## C13H13Cl4N2OSb (space group #2)
r²SCAN+rVV10 results
⟨q_Bader⟩(N): -1.33 e
⟨q_Bader⟩(H): 0.16 e
⟨q_Bader⟩(Sb): 1.69 e
⟨q_Bader⟩(C): 0.20 e
⟨q_Bader⟩(O): -1.18 e
⟨q_Bader⟩(Cl): -0.63 e

## Au4Mn3 (space group #139)
r2SCAN results
elastic modulus c11: 126 GPa
elastic modulus c12: 114 GPa
elastic modulus c13: 106 GPa
elastic modulus c33: 187 GPa
elastic modulus c44: 59.7 GPa
elastic modulus c66: 88.0 GPa

## PtRh3Sr2Sb4 (space group #115)
r2SCAN results
resistivity × MFP, worst axis: 46.3 ×10⁻¹⁶ Ω m²

## PaTlKCl6 (space group #163)
r²SCAN+rVV10 results
principal component of the electric field gradient at the potassium site: 0.85 ×10²¹ V/m²
quadrupole asymmetry parameter for potassium: 0.00
absolute value of the nuclear quadrupole coupling constant of potassium: 1.23 MHz
frequency of the uppermost K NQR line: 0.617 MHz
principal component of the electric field gradient at the thallium site: 5.10 ×10²¹ V/m²
quadrupole asymmetry parameter for thallium: 0.00

## Au12Pt5Ba2 (space group #166)
r2SCAN results
absorption cross section per particle volume (C_abs/V) for a small sphere immersed in water, 400 to 700 nm: 17 μm²/μm³
absorption cross section per particle volume (C_abs/V) for a small sphere immersed in water, 700 to 1350 nm: 5.9 μm²/μm³

## Sr3Pd2Sn3 (space group Cmcm)
r2SCAN results
real part ε_1 of the complex permittivity for 633 nm light: 0.04
imaginary part of the dielectric function at 633 nm: 15

## AgKSO4 (space group #159)
r2SCAN results
⟨q_Bader⟩(K): 0.90 e
⟨q_Bader⟩(Ag): 0.72 e
⟨q_Bader⟩(S): 4.04 e
⟨q_Bader⟩(O): -1.42 e

## Zn3NiLa2 (space group #25)
r2SCAN results
remark: elastically unstable
mass density: 6.73 g/cc